Computed values

According to vdW-DF2, Ru(acac)3 adsorbed on the clean Co(0001) surface (non-dissociative adsorption, θ = 0.68 nm⁻²) has a shortest bond from adsorbate C to surface Co of 2.13 Å.